Calculated properties

* AlAs (aluminum arsenide) (F-43m), Si substituting for As at the Al core of a 30° Shockley partial, Burgers vector 1/6⟨112⟩, line along ⟨110⟩, glide plane (111), core structure: glide set, with its core atoms paired along the line, one defect per 16.1 Å of line: r²SCAN (remark: not checked against measurements; includes the potential of a charged line, which depends on the cell) transition level above the bulk valence band (+1/-1, at the core) 1.03 eV
* SiC (silicon carbide) (P6_3mc), C_i at the 90° C-core Shockley partial in the basal plane, 4H polytype, Burgers vector 1/3⟨1-100⟩, line along ⟨11-20⟩, glide plane (0001), core structure: glide set, with the single-period reconstruction, one defect per 12.3 Å of line: HSE06 on r²SCAN geometries (remark: not checked against measurements) transition level above the bulk valence band (+1/0, in the bulk) 1.52 eV, transition level above the bulk valence band (0/-1, in the bulk) 2.58 eV, transition level above the bulk valence band (-1/-2, in the bulk) 2.69 eV
* Si (silicon) (Fd-3m), W_i at the core of the undissociated screw dislocation, Burgers vector 1/2⟨110⟩, line along ⟨110⟩, core structure: glide set, reconstructed with a double period, one defect per 15.4 Å of line: r²SCAN (remark: not checked against measurements) transition level above the bulk valence band (+1/0, in the bulk) 0.12 eV